First-principles data

Crystal & Symmetry & Method & Result \\
\hline
orthorhombic Sr4Ca2Bi5 & Ibam, no. 72 & r²SCAN+rVV10 & occupation n_6s per Bi atom 1.8; occupied Bi 6s band centre relative to EF -10.02 eV; occupation n_6p per Bi atom 4.5; occupied Bi 6p band centre relative to EF -1.41 eV \\
Y2Ni6SiB & R-3m & r2SCAN & ħω_p 2.52 eV; vF,rms 2.09 ×10⁵ m/s; bulk resistivity × electron mean free path 18.4 ×10⁻¹⁶ Ω m²; lowest free-carrier plasma energy 2.41 eV; maximum plasma frequency 2.57 eV; resistivity × MFP along the best axis 16.9 ×10⁻¹⁶ Ω m² \\
orthorhombic ordered ScIn1.5Al0.5 & Cmmm, no. 65 & r2SCAN & second-order elastic constant C44 56.0 GPa; second-order elastic constant C55 48.8 GPa; second-order elastic constant C66 49.7 GPa \\
Cs5NbO4F2 & Amm2 & r²SCAN+rVV10 & electron effective mass mn* (density of states) 0.58 m0; Nc at 300 K 1.1e+19 per cm³; splitting between the lowest and second-lowest conduction bands 0.88 eV; valence-band hole effective mass 4.6 m0; DOS effective mass m*_DOS (holes) 10 m0; valence-band effective DOS at 300 K 8.4e+20 per cm³ \\